First-principles data

BaTm<sub>2</sub>O<sub>4</sub> (Pnma, no. 62)
functional: r²SCAN
density ρ: 8.57 g/cm^3
decomposition energy ΔE<sub>d</sub> (compound minus competing phases): -4 meV atom⁻¹

Y2RuO4F (I4/m)
functional: r²SCAN
remark: the magnetic order is undecided
maximum local moment m<sub>max</sub>: 0.13 μ_B
magnetization: 0.03 T
abs((N_↑ − N_↓)/(N_↑ + N_↓)) at E<sub>F</sub>: 73 %
ferromagnetic stabilization energy relative to the lowest competing magnetic order: 1.4 meV per magnetic atom

FeAlSb (P3m1, no. 156)
functional: r2SCAN+rVV10
magnetization M: 0.00 μB per atom

FeO(OH)·H<sub>2</sub>O (P2<sub>1</sub>/c, no. 14)
functional: r2SCAN+U+rVV10
V/N: 7.2 Å3/atom

Bi<sub>3</sub>GaSe<sub>6</sub> (P3m1, no. 156)
functional: r2SCAN+rVV10
density ρ: 6.89 g/cm^3
decomposition energy ΔE<sub>d</sub> (compound minus competing phases): 42 meV atom⁻¹
E<sub>coh</sub>: 3.15 eV/atom

Ag2S2O5 (P21/m)
functional: r2SCAN+rVV10
calculated E<sub>g</sub> (direct): 2.49 eV

chalcopyrite magnesium silicon diphosphide
functional: r2SCANh
E<sub>f</sub>: -0.54 eV/atom

HfTiMn<sub>3</sub>Si (P6<sub>3</sub>mc, no. 186), double counting: fixed, bands: pbesol, kelvin: 600
functional: PBEsol+DMFT at 600 K with a fixed double counting, paramagnetic
E<sub>g</sub> (DMFT, paramagnetic): 0.0 eV
effective mass enhancement from dynamical mean-field theory: 2.05
γ per formula unit (DMFT): 33.4 mJ/(mol K²)
largest long-lived local moment of the paramagnet along a single axis from dynamical mean-field theory: 0.99 μ_B
largest instantaneous local magnetic moment along one axis from DMFT: 2.26 μ_B

cubic spinel cadmium dichromium tetraoxide
functional: r2SCAN+U
maximum local moment m<sub>max</sub>: 2.50 μ_B
magnetization: 0.87 T
ferromagnetic stabilization energy relative to the lowest competing magnetic order: 2 meV per magnetic atom

In<sub>4</sub>C<sub>3</sub>PH<sub>11</sub>F<sub>12</sub> (Cm, no. 8)
functional: r²SCAN
density ρ: 3.57 g/cm^3
decomposition energy ΔE<sub>d</sub> (compound minus competing phases): 48 meV atom⁻¹
E<sub>coh</sub>: 3.84 eV/atom

CuSbSe (Pmn2<sub>1</sub>, no. 31)
functional: r²SCAN
V/N: 21.4 Å3/atom

Al<sub>3</sub>O<sub>4</sub>(OH) (Cc, no. 9)
functional: r²SCAN
density ρ: 3.74 g/cm^3
decomposition energy ΔE<sub>d</sub> (compound minus competing phases): 38 meV atom⁻¹
E<sub>coh</sub>: 5.94 eV/atom

CaMg<sub>2</sub>I<sub>6</sub> (P-31m, no. 162)
functional: r²SCAN
magnetization M: 0.00 μB per atom

WSi (P2<sub>1</sub>3, no. 198)
functional: r²SCAN
density ρ: 12.26 g/cm^3
E<sub>coh</sub>: 6.48 eV/atom
density of states at the Fermi level: 0.523 per eV per atom

Ca<sub>2</sub>CuNiN<sub>2</sub> (P4<sub>2</sub>/mnm, no. 136)
functional: GGA-PBEsol
V/N: 14.6 Å3/atom

TiMoCo<sub>2</sub>Ge<sub>2</sub> (P-4m2, no. 115)
functional: DD-r2SCANH with spin-orbit coupling
calculated bandgap energy: 0.59 eV